Q: What does hybrid DFT (HSE06) give for cubic tantalum(IV) carbide (+1.5% [110] uniaxial strain)?
A: The density of states within about 0.2 eV of the Fermi level is 0.253 states/eV per atom, the mean Fermi velocity is 11.78 10⁵ m/s, the energy relative to the unstrained cell is 3.990 meV/atom and the uniaxial stress, positive in tension is 7.754 GPa.

Q: What does rVV10 give for TaVCSe2 (space group P3m1)?
A: The density of states within about 0.2 eV of the Fermi level is 0.246 states/eV per atom, the shear modulus (Hill average) is 44.00 GPa, the Young's modulus (Hill average) is 109.0 GPa, the elastic constant C11 is 236.3 GPa, the elastic constant C12 is 49.19 GPa and the elastic constant C13 is 21.27 GPa.